Calculations on W on Si's site in 3C-SiC (F-43m) (neutral, 2 unpaired electrons, 1e20 defects/cm³) with r2SCAN + T-matrix and Boltzmann transport (remark: this method missed its lab check; leaves out scattering by the defect's spin or reorientation) yield a mean phonon-defect scattering rate τ⁻¹ at 2 THz from the force-constant perturbation VK alone of 0.088 ns⁻¹, a mean phonon-defect scattering rate τ⁻¹ at 3 THz from the force-constant perturbation VK alone of 0.49 ns⁻¹, a mean phonon-defect scattering rate τ⁻¹ at 4 THz from the force-constant perturbation VK alone of 1.9 ns⁻¹, a mean phonon-defect scattering rate τ⁻¹ at 6 THz from the force-constant perturbation VK alone of 38 ns⁻¹, a mean phonon-defect scattering rate τ⁻¹ at 8 THz from the force-constant perturbation VK alone of 140 ns⁻¹ and a mean phonon-defect scattering rate τ⁻¹ at 12 THz from the force-constant perturbation VK alone of 51 ns⁻¹.